Q: What does LDA (SIESTA, unrelaxed, basis: double-ζ polarised) give for a Σ = 3 (111) boundary in copper with the atom at its spacious site removed and the atom at its crowded site replaced by sulfur (3-fold cell)?
A: The GB resistance-area product (RA) is 0.8042 fΩ m².

Task: estimate the PET-MAD (a learned potential) result for oxygen on a monolayer of Re on Ru(0001) at +3% strain.
Answer: oxygen adsorption energy (θ = 1/4 ML) -4.65 eV, energy of adsorption of additional oxygen from 1/4 up to 1/2 monolayer coverage -4.61 eV, oxygen adsorption energy for the coverage step from 1/2 to 1 ML -3.89 eV and O–surface stretching frequency at 1/4 ML 529 1/cm

Q: What does r2SCAN (VASP, relaxed, k points: 4) give for Se substituting for Si in plane 1 (site 1, 4 Si neighbors) at the a-Ti0.50Si0.50/Si interface, sample 19?
A: The impurity segregation energy from the bulk is -1.23 eV, the n-SBH change is -0.0884 eV and the volume change on adding the dopant is 7.11 Å^3.

Q: What does PET-MAD (a learned potential, unrelaxed) give for the Ge-site Ga impurity in the amorphous overlayer of Ti0.33(Si,Ge)0.67/Si0.5Ge0.5 contact sample #3 (site #6, neighbors Ti ×3, Ge ×1, Si ×2)?
A: The impurity segregation energy from the bulk is -0.0703 eV.

Task: estimate the a tunnelling model on HSE06 + SOC result for substitutional B on Si site 11 (7 Ti and 2 Si neighbors) in the film of the amorphous Ti0.50Si0.50/Si contact (sample 7).
Answer: log10 of the specific contact resistivity in Ω·cm² -8.51

Q: What does HSE give for Ar hopping along C(for Si⁰)-Si²⁺-O at a Si(001)/SiO2 interface, model A (entry 15: Si-Si 2.34 Å, Si-O-Si 138°)?
A: The defect formation energy relative to the atom in c-Si is -5.03 eV and the diffusion barrier is 0.229 eV.

Q: What does LDA (SIESTA, unrelaxed, minimal basis) give for a (21-30) grain boundary in ruthenium with carbon replacing the host atom at the more open site?
A: The GB resistance-area product (RA) is 0.5326 fΩ m².

Q: What does PET-MAD (a learned potential, unrelaxed) give for Al for Ge in plane 1 (site 3, with 2 Ti, 1 Ge and 2 Si as neighbours) at a contact of amorphous Ti0.33(Si,Ge)0.67 on Si0.5Ge0.5, sample 3?
A: The impurity segregation energy from the bulk is -0.114 eV.

Task: estimate the PET-MAD (a learned potential) result for Pb hopping along Si⁰-Sn(for Si³⁺)-O at a Si(001)/SiO2 interface, model A (entry 1: Si-Si 2.39 Å, Si-O-Si 118°).
Answer: defect formation energy relative to the atom in c-Si 2.83 eV and total-energy change for the migration step -3.31 eV

Q: What does PET-MAD (a learned potential) give for Ga hopping along Si⁰-Si³⁺-O at a Si(001)/SiO2 interface, model A (entry 5: Si-Si 2.33 Å, Si-O-Si 131°)?
A: The total-energy change for the migration step is 1.52 eV and the diffusion barrier is 1.83 eV.

Q: What does r2SCAN (VASP, relaxed, k points: 4) give for P substituting for Si in plane 5 (site 1, 4 Si neighbors) at the a-Ti0.50Si0.50/Si interface, sample 3?
A: The impurity segregation energy from the bulk is -0.0313 eV, the n-SBH change is -0.388 eV and the volume change on adding the dopant is -3.38 Å^3.

Task: estimate the PET-MAD (a learned potential) result for the O–Si⁴⁺–O migration pathway for C around site 2 of amorphous SiO2 sample A (Si–O–Si angles of 119° and 171°).
Answer: defect formation energy relative to the atom in c-Si 3.88 eV and total-energy change for the migration step 0.0231 eV

Q: What does PET-MAD (a learned potential, unrelaxed) give for P for Si in plane 5 (site 3, with 1 Ge and 3 Si as neighbours) at a contact of amorphous Ti0.50(Si,Ge)0.50 on Si0.5Ge0.5, wide sample 3?
A: The impurity segregation energy from the bulk is -0.194 eV.

Q: What does PET-MAD (a learned potential, unrelaxed) give for C in a void of the film (site 3, with 1 Ge as neighbours) at a contact of amorphous Ti0.50Ge0.50 on Ge, sample 2?
A: The impurity segregation energy from the bulk is 0.979 eV.

Q: What does HSE06 + SOC give for Ga substituting for Si in plane 3 (site 2, 4 Si neighbors) at the a-Ti0.50Si0.50/Si interface, sample 1?
A: The impurity segregation energy from the bulk is -0.735 eV and the n-SBH change is 0.379 eV.

Q: What does r2SCAN (VASP, relaxed, spin orbit: False) give for In substituting for Si in plane 4 (site 4, 4 Si neighbors) at the a-Ti0.50Si0.50/Si interface, sample 3?
A: The impurity segregation energy from the bulk is -0.844 eV, the n-SBH change is 0.656 eV and the volume change on adding the dopant is 8.09 Å^3.

Task: estimate the OrbMol (a learned potential, on PBE0 structures) result for the C(OH)(CH3) + H3C–GeH3 insertion reaction.
Answer: insertion barrier height 68.46 kJ mol⁻¹, ΔEr -225.85 kJ mol⁻¹ and ET − ES of the attacking species 135.38 kJ mol⁻¹

Q: What does HSE06 + SOC give for a substitutional sulfur dopant at the amorphous-Ti0.50Si0.50-on-Si contact (wide sample 3, atomic layer 1, Si site 7, neighbouring atoms: 5 Ti and 2 Si)?
A: The impurity segregation energy from the bulk is -2.66 eV and the n-SBH change is 0.00257 eV.

Q: What does PET-MAD (a learned potential) give for C hopping along Sn(for Si²⁺)-O-Si²⁺ at a Si(001)/SiO2 interface, model B (across 12: Si-O-Si 142°) at +4.0% strain?
A: The defect formation energy relative to the atom in c-Si is 3.54 eV and the total-energy change for the migration step is -0.390 eV.

Task: estimate the r²SCAN result for a Σ7(123) grain boundary in Mo with S in hole 1 and S for its roomy atom.
Answer: segregation energy normalised per defect -2.07 eV, EGB -1.54 J/m^2, GB excess volume 1.78 Å and GB resistance-area product (RA) 1.660 fΩ m²

Task: estimate the PET-MAD (a learned potential) result for the boron diffusion step along an O-Si⁴⁺-O linkage in +8.0%-strained amorphous SiO2 (structure B, around site 104, Si-O-Si bridging angles 141° and 141°).
Answer: total-energy change for the migration step 0.446 eV and diffusion barrier 1.12 eV

Q: What does PET-MAD (a learned potential) give for the Ge jump along Si(0)-Si(+1)-O (entry 10, Si-Si distance 2.35 Å, Si-O-Si angle 135°) in model A of the Si(110)-SiO2 interface strained by +4.2%?
A: The total-energy change for the migration step is 0.089 eV and the diffusion barrier is 0.926 eV.

Task: estimate the PET-MAD (a learned potential) result for a Σ3(112) grain boundary in Rh.
Answer: EGB 0.853 J/m^2 and GB excess volume 0.188 Å

Task: estimate the a tunnelling model on r2SCAN (VASP, relaxed, spin orbit: False) result for Sb_Si at the a-Ti0.50Si0.50/Si contact (sample 9, plane 2, site 3, neighbours: 2 Ti, 3 Si).
Answer: log10 of the specific contact resistivity in Ω·cm² -9.35

Q: What does BEEF-vdW (VASP) give for the O/Ni(111) adsorption system?
A: The oxygen adsorption energy (θ = 1/4 ML) is -2.18 eV, the energy of adsorption of additional oxygen from 1/4 up to 1/2 monolayer coverage is -1.14 eV and the work function at 1/4 ML relative to the clean surface is 0.85 eV.

Task: estimate the r2SCAN (our DFT code, on a learned potential's structure, grain ang: 12.5, mesh ang: 48, relaxed ang: 8) result for a Σ = 13 (134) copper grain boundary with C inserted in cavity 1 and a second C in place of the tightly packed Cu atom.
Answer: segregation energy normalised per defect -1.25 eV and EGB -0.293 J/m^2

Q: What does PET-MAD (a learned potential) give for a Σ13(320) grain boundary in Mo with its tight atom taken out?
A: The segregation energy normalised per defect is -2.65 eV, the EGB is 1.68 J/m^2 and the GB excess volume is 0.154 Å.

Task: estimate the PET-MAD (a learned potential) result for O hopping along Si⁴⁺-CH2(for O)-Ge(for Si⁴⁺) in amorphous SiO2, model B (across 1: Si-O-Si 114°) at -2.1% strain.
Answer: total-energy change for the migration step 1.02 eV and diffusion barrier 3.19 eV

Q: What does PET-MAD (a learned potential, unrelaxed) give for Sn substituting for Si in plane 3 (site 1, 4 Si neighbors) at the a-Ti0.50Si0.50/Si interface, sample 3?
A: The impurity segregation energy from the bulk is 0.0604 eV.

Q: What does r2SCAN (VASP, relaxed, force limit: 0.01) give for Se_Si at the a-Ti0.50(Si,Ge)0.50/Si0.5Ge0.5 interface (wide sample 3, layer 3, site 3, nearest neighbors: 1 Ge, 3 Si)?
A: The impurity segregation energy from the bulk is -1.24 eV, the n-SBH change is -0.265 eV and the volume change on adding the dopant is 5.26 Å^3.

Q: What does HSE06 (our DFT code) give for the O/Au(111) adsorption system?
A: The oxygen adsorption energy (θ = 1/4 ML) is 0.421 eV and the work function at 1/4 ML relative to the clean surface is 0.61 eV.

Task: estimate the kinetic Monte Carlo on r2SCAN (VASP) result for oxygen on W(110), after 30 L of O2 at 200 K.
Answer: θO 0.59 ML